First-principles data

When the point defect Mn_Ti in TiHfCN [P4/mmm] (1 out of 8) is calculated with DFT (PBE) (remark: doubtful), the length of lattice vector a is 3.125 Å, the cell parameter along the c axis is 4.493 Å, the mean distance between the dopant and its 6 nearest neighbours is 2.227 Å and the volume change per atom is -0.827 %. When the point defect Pd_Pt in RuPt [P4/mmm] (12.5% Pd-doped, under -1.6% (001) epitaxial strain) is calculated with DFT (PBEsol), the length of lattice vector a is 2.656 Å. We ran DFT (PBE) on GaAlGeO5 [Pc] and found that its length of lattice vector a is 5.825 Å, its lattice parameter b is 8.140 Å, its cell parameter along the c axis is 10.11 Å, its theoretical density is 4.224 g/cm³, its mean nearest-neighbor separation is 1.810 Å and its cell angle beta (conventional cell) is 125.2 °. We ran DFT (PBE) on MgSnSSe [Cm] and found that its length of lattice vector a is 6.935 Å, its lattice parameter b is 4.003 Å, its cell parameter along the c axis is 7.059 Å, its theoretical density is 4.556 g/cm³, its mean nearest-neighbor separation is 2.771 Å and its average distance between Sn and its 6 nearest neighbours is 2.976 Å. We ran DFT (PBEsol) on alpha-mercury sulfide and found that its length of lattice vector a is 4.110 Å, its cell parameter along the c axis is 9.415 Å, its theoretical density is 8.413 g/cm³, its mean nearest-neighbor separation is 2.412 Å and its shortest interatomic distance is 2.412 Å. In the lab, it shows a = 4.149, c = 9.495 Å (cinnabar, 298 K, X-ray diffraction) and a density of 8 g/cm³ (cinnabar). When the point defect Si_Al (site 2 of 2) in InAl2P3 [P3m1] (1 out of 8) is calculated with DFT (PBEsol), the length of lattice vector a is 3.963 Å, the cell parameter along the c axis is 9.622 Å, the mean distance between the dopant and its 4 nearest neighbours is 2.327 Å and the volume change per atom is -1.002 %. When the point defect C_N (next to 3 Ge and 1 Sn) in SnGe2N4 [Imma] (1 out of 16) is calculated with DFT (PBEsol), the length of lattice vector a is 6.009 Å, the lattice parameter b is 6.079 Å, the cell parameter along the c axis is 8.538 Å, the mean distance between the dopant and its 4 nearest neighbours is 2.071 Å and the volume change per atom is 0.876 %. We ran DFT (LDA) on the point defect Sb_Ge in ordered Ge0.5Si0.5O2 [P-421m] (1 out of 4) and found that its length of lattice vector a is 4.338 Å, its cell parameter along the c axis is 5.687 Å, its mean distance between the dopant and its 6 nearest neighbours is 2.036 Å and its volume change per atom is 5.743 %.